Calculated properties

An F atom (bonded to 3 La of the surface) of reacted F2 (split into 2 × F (on La)) on pristine hexagonal La2O3(0001) (coverage 0.83 × 10¹⁴ cm⁻²) was studied in HSE06 ΔSCF on r2SCAN+rVV10 geometries (remark: its lab check passed, but had no case like this; other products may be lower; a little less sure, as it converged slowly), where its binding energy Eb of the fluorine 1s level with respect to the vacuum level of the surface without adsorbates (calibrated to one measured line) equals 688.03 eV.
Hafnium incorporated on the gallium sublattice next to zinc incorporated on the gallium sublattice (Hf(Ga)–Zn(Ga)) in monoclinic gallium sesquioxide (global-minimum configuration found for each charge state) was studied in DFT-HSE06 (remark: not checked against measurements), where its ΔEf (q = 0) at a hydrostatic volume change ΔV/V0 = -1.5% equals 200 meV, its ΔEf (q = 0) at a hydrostatic volume change ΔV/V0 = +1.5% equals -197 meV, its formation enthalpy change of the defect in charge state 0 with -2% equibiaxial strain in the (001) plane equals 349 meV, its formation enthalpy change of the defect in charge state 0 with +2% equibiaxial strain in the (001) plane equals -366 meV, its formation energy change ΔE_form of the defect in charge state 0 (uniaxial stress ∥ [100], -1% strain) equals 42 meV and its formation energy change ΔE_form of the defect in charge state 0 (uniaxial stress ∥ [100], +1% strain) equals -41 meV.
F at the coincidence interface of Ru(0001) with TiN(001) (one solute atom per 1.01 nm², matched at 16:11 surface cells, rotated by 4.3°, TiN strained by 3.1% and -0.2%) was studied in DFT-r2SCAN (remark: not checked against measurements; an idealized interface, with no sites tried inside the TiN), where its E_seg,FS (solute, bulk Ru substitutional site to Ru fracture surface, negative if bound) equals -5.05 eV.
Within r2SCAN with HSE06 band edges, interstitial silver (Ag(i)) in hafnium(IV) silicate [#141] (at the chemical-potential limit giving the lowest formation energy, Δμ(Ag) = 0 eV (elemental reference)) (remark: a lower state may be missing; not checked against measurements) is found to have a formation energy E_f of the defect with charge +2 for a Fermi level at the top of the valence band of 0.52 eV, a formation energy E_f of the defect with charge +1 for a Fermi level at the top of the valence band of 1.96 eV, a formation energy E_f of the defect with charge 0 for a Fermi level at the top of the valence band of 7.57 eV, a formation energy E_f of the defect with charge -1 for a Fermi level at the top of the valence band of 12.59 eV and a defect formation energy E^f for a mid-gap Fermi level of 5.58 eV.
Within DD-r2SCAN, Ge on Zn's site in zinc-blende ZnSe [F-43m] (net spin 0 μB at charge +2 and 1 μB at charge +1) (remark: from an extrapolated curve; such barriers missed their lab check, and real ones can be far lower) is found to have a classical e⁻ capture barrier (CCD curve crossing, q_initial = +2) of 0.45 eV.
the reaction Ni(Cp)* + H* → Ni* + CpH* on Al-terminated NiAl(100) was studied in harmonic transition-state theory on RPBE//rev-vdW-DF2 (remark: the saddle is only one stage's, and another may be higher; DFT didn't follow the whole path), where its log10 of the forward reaction rate per site in s⁻¹ at unit coverages and 200 °C equals -6.6, its log10 of the forward reaction rate per site in s⁻¹ at unit coverages and 300 °C equals -3.6, its log10 of the forward reaction rate per site in s⁻¹ at unit coverages and 400 °C equals -1.5 and its common logarithm of the rate constant of the back reaction in s⁻¹ per site, at 300 °C and unit coverages equals 0.9.
Randomly distributed O interstitials in trinickel aluminide [#221] (2.9 per 100 host sites, ferromagnetic initial configuration, static lattice, directionally averaged) was studied in LDA + Kubo-Greenwood on PBEsol geometries (remark: not checked against measurements; any ferromagnetism of this host is weak, and may not be real), where its ρ0↑ (↑ = spin parallel to the starting moments) equals 180 micro-ohm cm and its spin-down residual resistivity (spin antiparallel to the initial moments) equals 140 micro-ohm cm.
aqueous In-O scission with H2O2 as the etching species (no O-O cleavage, InF2(H2O)-OIn(OH)2(H2O) cluster for In2O3) (3 extra explicit H2O, [etchant] = 1 M, incoming ligand coordinates to the metal first) was studied in LC-ωPBE-D3(BJ)/SMD//B3LYP-D4 (remark: this method missed its lab check; a structure keeps a stray imaginary mode; the metal has fewer neighbors than in many solids, so may react far more easily than its film; the metal may hold too few waters; ωB97M-V's barriers on metals are below measured ones; forms with a further bridge, which can be much lower, were left out), where its largest free energy barrier at 25 °C measured from the reactants or any preceding minimum equals 44.9 kJ mol⁻¹ and its lg(k/s⁻¹) per bond from Eyring theory at 25 °C and c(etchant) = 1 mol/L equals 4.9.
Rhodium incorporated on the copper sublattice (Rh(Cu)) in red copper oxide [#224] was studied in r2SCAN with HSE06 band edges (remark: such peaks were too low in GaN), where its photoluminescence peak energy for radiative recombination of a conduction-band electron with the defect in charge state +1 equals 1.13 eV.
Within rev-vdW-DF2, Si2H6_ads + Br_ads → SiH3SiH2_ads + HBr_ads on the Si-terminated tetragonal WSi2(112) surface pre-covered by 6.4 bromine atoms per square nanometre (1.24 nm² surface supercell) (remark: the layer has a lower arrangement that the search missed; the surface itself rearranges; the layer rearranges into a higher form than its reference, and a lower one may exist) is found to have a TS Si···H distance (bond cleavage) of 1.70 Å, a r(H···Br) of the newly forming bond in the transition structure of 1.98 Å, an abs(ν_imag) at the TS, rigid slab of 549 cm⁻¹, a q_Bader(ads) at the TS of -0.43 e and a ZPVE correction to the forward barrier height of -0.08 eV.
Within DFT-r2SCAN, N on O's site with added H near the interface of amorphous HfO2 on amorphous In3GaZn2O8 (2.6 Å into the amorphous In3GaZn2O8 from interface 1) (remark: one site in one model; the glass itself may hold the carrier; the passivant doesn't stay bonded at the defect; a nearby site is lower; a lower state of another sort isn't counted; includes a wider rearrangement of the stack; the same calculation in HSE06 missed its lab check) is found to have a +6/+5 trap level above the valence band edge of amorphous In3GaZn2O8 of 0.18 eV and a +5/0 trap level above the valence band edge of amorphous In3GaZn2O8 of 0.63 eV.
Within RPBE//rev-vdW-DF2, OOH adsorbed on Rh(111) precovered with 6.0 Cl per nm² (1.01 nm² cell) (remark: the same calculation in rev-vdW-DF2 missed its lab check on clean surfaces; an adsorbed state may be short-lived; a bond is so stretched that an adsorbate may be little more than its pieces; includes a transfer of charge that depends on the cell, and is probably overstated) is found to have an adsorption energy penalty vs. the clean surface (positive = weaker binding) of 0.46 eV.
Within r2SCAN on r2SCAN+rVV10 geometries, an O atom (in C7H9MgO3; bonded to C and O; one of 2 alike) of the adsorbed product of the step O-Mg(EtCp)* + O3 → O-Mg(EtCpO3)* (earlier: Mg(EtCp)2 binds at O-H and loses EtCp as EtCpH) on α-cristobalite SiO2(101) with 4.9 single silanols per nm² (coverage 0.61 per nm²) (remark: the product may have lower forms; less sure, as electrons probably drifted into a level that the hole pulls down) is found to have a Bader charge on O in the core-hole state, including the charge of the hole of -0.31 e and a Bader electron gain ΔN of the adsorbate in response to core ionization (overestimates the transferred charge) of 0.07.
Yttrium incorporated on the zirconium sublattice next to yttrium incorporated on the zirconium sublattice (Y(Zr)–Y(Zr)) in zircon (ZrSiO4) (charge -1, spin 1/2, about Cs symmetry, nucleus: O with 1 Si at 1.61 Å, 1 Y at 2.23 Å and 1 Zr at 2.23 Å, 2.97 Å from the atom with the most spin, mean of 2 alike) was studied in DFT-HSE06, where its isotropic hyperfine interaction with the oxygen-17 nucleus equals -3.61 MHz, its axial component of the ¹⁷O hyperfine tensor, (A∥ − A_iso)/2 equals -4.15 MHz, its integrated spin magnetization in the atom's Voronoi volume equals 0.022 electrons, its l = 0 projected spin population in the atom's PAW sphere equals 0.001 electrons and its PAW-sphere p spin population of the atom equals 0.020 electrons.
CH3OH* → CH3O* + H* on Mo(110) precovered with 12.5 CO/nm² (1.12 nm² surface supercell) was studied in r2SCAN+rVV10//rev-vdW-DF2 (remark: the same calculation in rev-vdW-DF2 missed its lab check on clean surfaces' barriers; any barrier to entering the layer is left out), where its ETS relative to the gas-phase reactant equals -0.37 eV.
One triplet O2 molecule in Y2O3 glass was studied in transition-state theory on rev-vdW-DF2 on r2SCAN+rVV10 geometries (remark: not checked against measurements; a learned potential made the glass; the search can miss sites where the gas takes an electron or reacts; for the intact gas, which may also react with the glass; may be too low, as a cell with no path isn't counted; uncertain by an order of magnitude or more; a real film may be far more permeable; in some cells the gas reacts beyond the saddle, or the gas is partly an ion, which semilocal DFT favours, or some of the gas's spin passes to the glass, or a lower path may be missing, or the top is approximate, as no saddle converged, or counted from a lower form of the glass, or one of the path's saddles is unconfirmed, so the barrier may be too low, or the barrier is only a lower bound for its path), where its dilute-gas permeability at 25 °C (log10 of the value in mol/(m s Pa), median of 3 cells) equals -57.1, its dilute-gas permeability at 200 °C (log10 of the value in mol/(m s Pa), median of 3 cells) equals -41.9 and its dilute-gas permeability at 400 °C (log10 of the value in mol/(m s Pa), median of 3 cells) equals -34.2.
Within ωB97M-V/C-PCM//B3LYP-D4, the aqueous reaction Ti(OH)3-OSi(OH)3 + HCl (Ti–O cleavage, Ti silicate cluster model) (route starting with metal binding of the new group, in 1 M pre-associated etchant with 3 extra explicit solvent waters) (remark: this method missed its lab check; includes the metal's uptake of water; the metal may hold too few waters; forms with a further bridge, which can be much lower, were left out) is found to have a G(reactant complex) − G(separated reactants) at 25 °C of -43.8 kJ mol⁻¹, a TS2 free energy referenced to the free reactants (H-transfer step, T = 25 °C) of 6.7 kJ mol⁻¹, a relative Gibbs energy ΔG of INT2 (bond uncleaved, incoming non-water group bound to the metal, 25 °C, separated reactants as zero) of -14.3 kJ mol⁻¹ and a ΔG(separated reactants → product complex) at 25 °C of -18.1 kJ mol⁻¹.
Within r2SCAN+rVV10, the band of the symmetric B-H stretch of BH2 bonded to Si (one mode per cell) at the reacting site after the step BH3(g) → BH2* + H* (at two neighbouring top atoms (bare Si and bare Si)) on otherwise hydrogen-covered silicon (111) face (1.2 nm² supercell) (remark: not checked against measurements; the product may have lower forms) is found to have an infrared intensity I⊥ (per cell, field perpendicular to the surface plane) of 28 km/mol.
Titanium incorporated on the boron sublattice (Ti(B)) in c-boron nitride (charge -1, spin 1, about Td symmetry, nucleus: N with 3 B at 1.49 Å and 1 Ti at 1.89 Å, 1.89 Å from the atom with the most spin, mean of 4 alike) was studied in DFT-HSE06, where its PAW-sphere p spin population of the atom equals -0.008 electrons.
Within binary-encounter-Bethe (BEB) theory on G0W0 levels//ωB97X-D3(BJ), gaseous BaI2 (name: barium diiodide) (remark: not checked against measurements; too low, as an outer core shell is left out) is found to have a total electron-impact ionization cross section at 10 eV of 1.32 Å², a total electron-impact ionization cross section at 12 eV of 4.46 Å², a total electron-impact ionization cross section at 15 eV of 8.30 Å², a total electron-impact ionization cross section at 20 eV of 12.4 Å², a total electron-impact ionization cross section at 30 eV of 16.5 Å² and a total electron-impact ionization cross section at 50 eV of 17.6 Å².
Within ωB97M-V/SMD//B3LYP-D4, Si–Si bond cleavage in Si(OH)3-Si(SiH3)2GeH3 (SiGe cluster model) by H2O in aqueous solution (model with 3 extra explicit waters, reacting associatively in pure water) (remark: this method missed its lab check) is found to have a ΔE_elec of the reactant complex vs. separated reactants of -49.5 kJ mol⁻¹, an electronic energy of the first saddle point (Si–O bond formation) measured from the separated reactants of -4.6 kJ mol⁻¹, an electronic energy ΔE of the first intermediate (an adduct) with the separated reactants as zero of -12.4 kJ mol⁻¹, an electronic energy of TS2 (Si–Si bond cleavage) relative to separated reactants of 28.3 kJ mol⁻¹, an electronic energy of the second intermediate (bond cleaved, new group on the central atom) relative to the separated reactants of 4.0 kJ mol⁻¹ and a third-step (H transfer) transition-state electronic energy relative to the reactants at infinite separation of 36.1 kJ mol⁻¹.
An In atom (bonded to 5 O; 3.68 Å from the defect) at an O vacancy with one H 3.5 Å away (charge -1; as H on metal; the missing O was bonded to 3 In and 1 Ga; the metals nearest to the vacant site are In at 1.6 Å, In at 1.8 Å, In at 2.2 Å, Zn at 3.5 Å and Ga at 3.6 Å) in amorphous InGaZnO4 was studied in HSE06 on r2SCAN geometries (remark: such values missed their lab check, which had only other elements; a learned potential made the glass; metals trap two of the electrons, and in HSE06 such forms are almost never as stable as charge +1), where its ¹¹⁵In C_Q equals -131 MHz.
Within HISS, interstitial hydrogen in amorphous indium magnesium oxide (In:Mg = 5:1) (Δμ = 0 relative to ½H2, EF = CBM, sample 1 with 145 atoms) (remark: a learned potential made the glass; the activation energy is too high, to judge by measurements on In-Ga-Zn oxides) is found to have a formation plus migration energy for long-range diffusion, from the lowest-energy site, charge state +1 of 0.29 eV.
Within r2SCAN+rVV10, (In, F) co-doped rutile TiO2 with 1 In replacing Ti and 1 F replacing O in 16 formula units (minimum-energy configuration among those examined, no residual stress, sp. gr. Cm) (remark: not checked against measurements) is found to have an effective coordination number of In of 6, a largest deviation of In from its ideal lattice site of 0.10 Å, a largest deviation of O from its ideal lattice site of 0.22 Å and a largest deviation of F from its ideal lattice site of 0.13 Å.